{"formula": "freestanding ZrO2 membrane with (-111) faces and 6 cation layers, derived from the monoclinic P21/c polymorph", "case": "bare, doped with 1 Si for Zr per 44 Å² cell, dopants in the outermost cation layer", "xc": "LDA on r2SCAN+rVV10 geometries", "remark": "not checked against measurements", "Si substitution energy referenced to α-cristobalite (taken up) and monoclinic ZrO2 (given off) [eV per Si]": 0.810, "dopant-induced shift in the vacuum-level step ΔE_vac (dopant side minus far side) [eV]": 0.65}
{"formula": "rutile TiO2 with 1 Ti replaced by Al and 1 O by F in a supercell of 8 formula units", "case": "lowest-energy config. found, (110) film, ε_biaxial = -2%, SG Cm", "xc": "PBEsol", "remark": "not checked against measurements", "energy of the strained cell relative to the stress-free cell [meV per formula unit]": 44.1, "average in-plane stress (tensile positive) [GPa]": -11.6}
{"formula": "gaseous MgH(NH2)", "case": "name: amidohydridomagnesium", "xc": "ωB97M-V without VV10//ωB97X-D3(BJ)", "μ_tot [D]": 0.64}
{"formula": "bare Cu(111) versus amorphous Si3N4 with 4.3 NH2 and 4.3 NH per nm²", "case": "initial uptake of tetrakis(tert-butoxo)hafnium after the inhibitor pyridine (100 Pa; a layer with a one-molecule gap in each cell wherever it stays), 10 Pa precursor partial pressure", "xc": "transition-state theory on optB88-vdW//r2SCAN+rVV10 (no better than guessing on published processes)", "remark": "r2SCAN+rVV10 missed its lab check on sticking probabilities; first steps on ideal surfaces, not a film's selectivity; one patch of a glass that a learned potential made; the slab has a lower form; this approach missed its lab check on selectivity; uptake on Cu(111) is rough", "log10 of the Cu(111)/Si3N4 uptake rate ratio at 150 °C": -0.5}